| Compound | Space group | System | Method | Remark | Result |
|---|---|---|---|---|---|
| Sn(CH3)F3 + HF → SnF4 + CH4 (gas-phase protonolysis) | - | - | CCSD(T)//ωB97X-D3(BJ) | - | enthalpy change from reactants to products at 298 K -15.2 kJ/mol |
| theta-Al2O3 | C2/m, #12 | Ga–Mg defect pair (Ga_Al–Mg_Al), charge +1, spin 1, on the Al site with 4 O at a mean 1.77 Å and the Al site with 6 O at a mean 1.93 Å, about C1 symmetry, nucleus: Al with 4 O at 1.73 to 1.83 Å, 1.83 Å from the atom with the most spin | HSE06 | the isotropic part lacks core polarization | principal ²⁷Al hyperfine coupling of smallest magnitude -10.0 MHz; ²⁷Al principal hyperfine constant A_ii (middle in magnitude) -11.7 MHz; largest-magnitude principal value of the ²⁷Al hyperfine tensor -12.1 MHz |
| Rh(100) with adsorbed CCCHCO | - | - | rev-vdW-DF2 | - | sum of net atomic Bader charges over the adsorbate -0.75 e; ΔΦ upon adsorption (1 adsorbate per 1.16 nm²) 0.08 eV; highest-frequency harmonic mode of the adsorbate 3033 cm⁻¹ |
| the aqueous cleavage of the In-Sb bond of In(OH)2(H2O)-SbH2 (a cluster model of InSb) by HBr | - | 3 further explicit waters, etchant at 1 mol/L, its parts already together, a path on which the metal first binds the new group | ωB97M-V/SMD//B3LYP-D4 | this method missed its lab check; the metal has fewer neighbors than in many solids, so may react far more easily than its film; the metal may hold too few waters; ωB97M-V's barriers on metals are below measured ones | gas-phase electronic contribution to the activation free energy at 25 °C 180.1 kJ/mol; implicit solvation term in ΔG‡ (25 °C) -41.4 kJ/mol; ΔZPE‡ at 25 °C -12.3 kJ/mol; finite-temperature enthalpy correction to the Gibbs free energy barrier (without ZPVE) at 25 °C -3.9 kJ/mol; contribution of the entropy of activation to ΔG‡ at 25 °C (−TΔS‡) 10.7 kJ/mol |
| amorphous ternary oxide containing gallium and zinc in a mole ratio of 5 to 1 | - | Ga atom (bonded to 5 O; 2.63 Å from the defect) at interstitial H (charge +1; as a hydroxyl; nearest metals Ga at 2.3 Å, Zn at 2.3 Å, Ga at 2.6 Å, Ga at 2.7 Å and Ga at 2.8 Å) | r2SCAN | not checked against measurements; a learned potential made the glass; includes a lasting rearrangement of the glass; without the cell's charged background, about 0.2 eV higher per unit of positive charge; with the core hole its sign may differ | initial-state chemical shift of the Ga 1s binding energy from its mean in the defect-free film 0.07 eV; initial-state chemical shift of the Ga 1s XPS binding energy from the same atom's defect-free value 0.32 eV |
| amorphous HfO2 with 6.7 OH groups/nm² | - | N atom (in C12H33HfN4; bonded to H, 2 C and Hf) of reacted Hf(NEtMe)4 (turned into C12H33HfN4 (with H from the slab, on O)), at a coverage of 0.42/nm² | HSE06 ΔSCF on r²SCAN+rVV10 geometries | its lab check passed, but had no case like this; one small patch, and a learned potential made the glass; other products may be lower | N 1s binding energy (referenced to the vacuum level of the adsorbate-free surface, calibrated to one measured line) 404.07 eV |
| baddeleyite (ZrO2) | - | Au-for-Zr substitution, total magnetic moment 1 μB for q = -2 and 0 μB for q = -3, metastable configuration at q = -3 | HSE06 | such values missed their lab check | Franck–Condon shift d_FC in charge state -2, from the geometry of charge state -3 1.47 eV; dimensionless Huang–Rhys coupling constant S for the defect relaxing in charge state -2 from its charge -3 geometry 55; ħΩ (charge -2, -2/-3 configuration coordinate) 23 meV; Franck–Condon shift d_FC in charge state -3, from the geometry of charge state -2 1.32 eV; dimensionless Huang–Rhys coupling constant S for the defect relaxing in charge state -3 from its charge -2 geometry 52; ħΩ (charge -3, -2/-3 configuration coordinate) 21 meV |
| MgZnO2 (Pmc21) with Al on 3.12% of the Zn sites (6.6×10²⁰ cm⁻³) | - | ordered alloy, periodic array of neutral dopants, at the undoped r2SCAN lattice, no spin-orbit coupling | LAK on r²SCAN geometries | the same calculation in HSE06 missed its lab check | theoretical carrier-induced bandgap shift at matched electron density (undoped host, uniform neutralising background) -0.004 eV; increase in the optical gap ΔE_g,opt (undoped host, equal electron density in jellium) 0.742 eV; optical mass of the pristine host at the same free-electron density with compensating jellium 0.440 m_e; unscreened plasma frequency of the undoped host with the same number of electrons in a jellium background 1.44 eV |
| atomic I adsorbed on Si-terminated C54-TiSi2(111) precovered with 1.7 C6H6 per nm² | - | slab cell with a surface area of 1.82 nm² | rev-vdW-DF2 | this method missed its lab check on clean surfaces | adsorption energy E_ads (negative = bound) -2.59 eV |
| β-Si3N4 | P6_3/m, #176 | C–Mg defect pair (C_N–Mg_Si), charge 0, spin 1/2, on the N site with 3 Si at a mean 1.73 Å, about C1 symmetry, nucleus: C with 1 N at 1.53 Å, 2 Si at 1.91 Å and 1 Mg at 2.27 Å, part of the defect and with the most spin | r²SCAN on HSE06 geometries | in a test radical the isotropic part was over 25% off the all-electron value | isotropic ¹³C hyperfine coupling constant 146 MHz; axial component b of the carbon-13 hyperfine tensor (A∥ = a + 2b) 69.1 MHz |
| gas-phase dissociative electron attachment e⁻ + AlMe3(PH3) → AlMe2(PH3)⁻ (as loosely held pieces) + CH3 | - | - | PBE0-D3(BJ)//ωB97X-D3(BJ) | not checked against measurements; another form is lower in this method | thermochemical onset at 0 K 2.90 eV |
| Ge | Fd-3m, #227 | ordered alloy formed by replacing 1 out of every 16 Ge atoms with Zn, charge-neutral Ge15Zn cell with F-43m symmetry, under [111] uniaxial tensile stress, remaining stresses zero | r2SCAN | - | energy relative to the unstrained structure at 1% tensile strain 0.9 meV atom⁻¹; energy relative to the unstrained structure at 2.5% tensile strain 5.1 meV atom⁻¹; energy relative to the unstrained structure at 5% tensile strain 19.0 meV atom⁻¹; energy relative to the unstrained structure at 7.5% tensile strain 41.3 meV atom⁻¹; energy relative to the unstrained structure at 10% tensile strain 71.6 meV atom⁻¹; energy relative to the unstrained structure at 12.5% tensile strain 109.0 meV atom⁻¹ |
| second transition state (TS2) in the mechanism by which HF cleaves the In–O bond of InCl2(H2O)-OIn(OH)2(H2O) (a cluster representing In2O3) in water | - | 3 further explicit waters, etchant at 1 mol/L, a path on which the metal first binds the new group; at this point: In-O breaks | B3LYP-D4/C-PCM | - | d(In–O) for the bond to the leaving group 3.071 angstrom; imaginary frequency magnitude 76 cm⁻¹ |
| gaseous Ge(NH2)(dmamp) | - | name: amido(1-dimethylamino-2-methyl-2-propoxo)germanium | B2GP-PLYP-D3(BJ)//ωB97X-D3(BJ) | not checked against measurements; the ion is at best metastable; a dipole-bound anion wouldn't show in this basis | AEA (anion rearranges) -0.41 eV |
| elementary step AlCl3* → AlCl2* + Cl* over Al/Co-terminated CoAl(110) with 14.3 Al adatoms per nm² | - | slab cell with a surface area of 0.91 nm² | rev-vdW-DF2 | this method missed its lab check on clean surfaces' barriers; the clean surface's value is doubtful | difference in gas-referenced transition-state energy between the covered and clean surfaces (covered − clean) -0.59 eV |
| hexagonal TaSi2 | P6_222, #180 | V_Ta–S complex, S with 5 Si and 1 Ta neighbors, including Ta vacancy formation, chemical potentials from gaseous S2 for S and the pure element for Ta | PBEsol on rescaled r²SCAN geometries | not checked against measurements | heat of solution without zero-point correction 3.44 eV; solution energy E_sol with r²SCAN ZPE 3.47 eV |
| gaseous Fe(acac)3⁺ | - | triplet, cation of: tris(acetylacetonato)iron | B2GP-PLYP-D3(BJ)//ωB97X-D3(BJ) | a ground state's spin is unsure | electronic energy of the septet relative to the triplet 0.15 eV |
| hexagonal Ti5Si3 | P6_3/mcm, #193 | one extra Ti atom, on a Si site, having kicked out the Si atom | RPBE + dilute-defect thermodynamics | not checked against measurements | E_f,eff (low T, stoichiometric composition) 2.52 eV |
| wurtzite AlN | P6_3mc, #186 | Ca–Hf defect pair (Ca_Al–Hf_Al), charge +1, spin 1/2, about C1 symmetry, nucleus: Al with 4 N at 1.85 to 1.90 Å, 1.9 Å from the atom with the most spin, the lower in isotropic coupling's size of 2 such | HSE06 | the isotropic part lacks core polarization | ²⁷Al isotropic hyperfine coupling constant -27.2 MHz; axial part b of the aluminum-27 hyperfine interaction (A∥ = A_iso + 2b) 0.77 MHz |
| gaseous ZnCpMe | - | name: (cyclopentadienyl)(methyl)zinc | G0W0@ωB97X-D3(BJ)//ωB97X-D3(BJ) | not checked against measurements | binding energy of occupied level 2, counted from the highest, with levels of like energy grouped 10.0 eV; binding energy of occupied level 3, counted from the highest, with levels of like energy grouped 13.2 eV; binding energy of occupied level 4, counted from the highest, with levels of like energy grouped 13.8 eV; binding energy of occupied level 5, counted from the highest, with levels of like energy grouped 16.1 eV; binding energy of occupied level 6, counted from the highest, with levels of like energy grouped 16.4 eV; binding energy of occupied level 7, counted from the highest, with levels of like energy grouped 17.7 eV |
| fully passivated Si(100)-2×1 with one OH on each dimer atom along one side of the row and one H on each along the other | - | band of the Si-H stretch of SiH bonded to three Si (2 modes per cell) at the reacting site after the step O-H* + O-MoO2Cl* → (O)2MoO2* + HCl (earlier: MoO2Cl2 binds at O-H and loses Cl as HCl), 1.2 nm² per periodic cell | rev-vdW-DF2 | the product may have lower forms | intensity-weighted ⟨ν̃_harm⟩ 2103 cm⁻¹ |
| amorphous In-Ga-Zn-O (In:Ga:Zn = 3:1:1) | - | Zn atom (bonded to 5 O at 2.03 to 2.22 Å), melt-quench model no. 6, without defects | r2SCAN | such values missed their lab check; a learned potential made the glass | C_Q (e²qQ/h) of ⁶⁷Zn 16.2 MHz; asymmetry parameter η of the electric field gradient tensor 0.27 |
| F on O's site in amorphous In-Ga-Zn oxide (In:Ga:Zn = 1:3:2) | - | charge +1, as a fluoride ion, with F bonded to Ga at 1.87 Å, Ga at 1.90 Å | r2SCAN | a learned potential made the glass | highest harmonic vibrational frequency of the defect atoms (host fixed) 520 cm⁻¹; QTAIM charge of that F atom -0.77 e |
| K-for-Ir substitution in amorphous Ir45Ta55 | - | mean across local environments, one per site | r2SCAN | not checked against measurements; a learned potential made the glass; only 2 sites gave a value | substitutional defect formation energy (bulk K and bulk Ir reservoirs) 6.72 eV |
| amorphous Ga2O3 (a-Ga2O3) | - | O atom (bonded to 3 Ga; 3.13 Å from the defect) at an O vacancy holding one H (charge -1; as H on metal; the missing O was bonded to 3 Ga; nearest metals Ga at 1.4 Å, Ga at 1.5 Å, Ga at 2.6 Å, Ga at 2.8 Å and Ga at 3.4 Å) | HSE06 on r²SCAN geometries | such values missed their lab check; a learned potential made the glass; the structure isn't a minimum in HSE06; metals trap two of the electrons | ¹⁷O quadrupolar coupling constant C_Q 5.30 MHz |
| amorphous In-Ga-Zn-O (In:Ga:Zn = 2:3:1) | - | In atom (bonded to 6 O at 2.10 to 2.47 Å), melt-quench model no. 3, without defects | HSE06 on r²SCAN geometries | such values missed their lab check, which had only other elements; a learned potential made the glass; the sign means little, as η is near 1 | ¹¹⁵In nuclear quadrupole coupling constant (C_Q) -302 MHz |
| 4H-SiC | - | P–P defect pair (P_C–P_Si), 4H polytype, charge +1, spin 1/2, on the hexagonal site of C and the quasi-cubic site of Si, about Cs symmetry, nucleus: C with 4 Si at 1.88 to 1.89 Å, 4.49 Å from the atom with the most spin, mean of 2 alike | HSE06 | this charge is never the stable one | A(¹³C) principal value (smallest in magnitude) 17.3 MHz; ¹³C hyperfine principal value A_2 (intermediate in magnitude) 17.4 MHz; largest-magnitude principal value of the ¹³C hyperfine tensor 19.6 MHz; core-polarization correction to the ¹³C Fermi-contact hyperfine coupling -0.25 MHz |
| amorphous ternary oxide containing indium and zinc in a mole ratio of 2 to 1 | - | O atom (bonded to 3 In; 2.09 Å from the defect) at interstitial H (charge -1; as a hydroxyl; nearest metals In at 2.4 Å, In at 2.7 Å, In at 2.7 Å, In at 3.3 Å and In at 3.4 Å) | r2SCAN | such values missed their lab check; a learned potential made the glass; it may ionize in a larger cell; metals trap two of the electrons, and in HSE06 such forms are almost never as stable as charge +1 | ¹⁷O quadrupolar coupling constant C_Q 4.71 MHz; asymmetry parameter η of the electric field gradient tensor 0.79 |
| OH-terminated α-cristobalite SiO2(101) with 4.9 single Si-OH groups per nm² | - | band of the O-H stretch of weakly hydrogen-bonded OH bonded to Si (4 modes per cell) at the reacting site before the step O-MoOCl3* + H → O-MoOCl2* + HCl (earlier: MoOCl4 binds at O-H and loses Cl as HCl), 1.6 nm² per periodic cell | r²SCAN+rVV10 | - | average bond length for the stretching mode 0.964 angstrom; Cartesian spring constant between the bonded atoms along the internuclear axis 48.7 eV/Å²; hydrogen-bonding distance H···Cl/O 2.54 angstrom |
| cubic Sc2O3 | Ia-3 | N on O's site next to a vacancy of O, charge +1, C1 symmetry | RPBE at r²SCAN's lattice | - | smallest bond length r(N–Sc) at the defect centre 1.989 angstrom |
| adsorbate-free ZrN(100) | - | ordered monolayer of the thiol C6H6S (R-SH → RS* + ½ H2, R = phenyl) | BEEF-vdW on rev-vdW-DF2 geometries | not checked against measurements; a small difference, which magnifies errors | energy change per molecule added on taking the packing density from 3.18 to 3.82 per nm² (negative if energy is released) -1.5 eV; energy change per molecule added on taking the packing density from 3.82 to 4.77 per nm² (negative if energy is released) -0.7 eV |
| amorphous In-Ga-Zn-O (In:Ga:Zn = 1:4:1) | - | O atom (bonded to 1 In, 1 Ga and 1 Zn at 1.84 to 2.00 Å), melt-quench model no. 6, without defects | r2SCAN | such values missed their lab check; a learned potential made the glass | ¹⁷O quadrupolar coupling constant C_Q 5.35 MHz; asymmetry parameter η of the electric field gradient tensor 0.27 |